DFT results

Formula, System, Theory, Remark, Quadrupole coupling C_Q of ¹⁷O [MHz]
low-density non-crystalline InGaZnO₄ (mass density 4.75 g/cm³), "O atom (bonded to 1 In, 1 Ga and 2 Zn at 1.88 to 2.42 Å), undefected host, quenched structure no. 2", r2SCAN with semicore states, such values missed their lab check; a learned potential made the glass, 2.64